Computed values

[HSE06] CoSn2 in Fm-3m: computed energy band gap = 0.00 eV
[HSE06] Pt4Ti2HfAs4 in I-42m: computed energy band gap = 1.33 eV
[PBEsol+SOC] WTaN in P31m, at the lattice parameters of TaNbN: computed energy band gap = 0.00 eV
[PBEsol] EuGe2-type barium silicide, shear strain of +1.8% between the [0001] and [1-100] directions: computed energy band gap = 0.00 eV; vs measured: unstrained BaSi2 (phase not stated): band gap 1.3 eV (approximate value)
[r2SCAN+SOC] Ba4GeP in P4/mmm: computed energy band gap = 0.00 eV
[PBEsol] Al2ZnGeN4 in Pm: computed energy band gap = 1.51 eV
[LDA] Pd2ZrLuSb2 in P-3m1, at the lattice parameters of LaZrPd2Sb2: computed energy band gap = 0.00 eV
[DSH] scandium orthotantalate in P21/c: computed energy band gap = 5.05 eV
[HSE12s+SOC] Al2WVNb2 in C2/m: computed energy band gap = 0.00 eV
[rev-vdW-DF2] TiHfSi in P-62m: computed energy band gap = 0.00 eV
[HSE06] CoNi3Pd2 in P3m1, on the lattice of CoNi3Cu2: computed energy band gap = 0.00 eV
[HISS+SOC] CuPb2As3 in Cc, +1.5% biaxial strain in the (010) plane: computed energy band gap = 0.00 eV